First-principles data

Crystal, Space group, Theory, Calculated VBM–CBM gap [eV]
C10H20Cl2CuN4O10, "P-1, triclinic", HSE, 3.68
Ba5SrSb4, C2/m, HSE, 0.26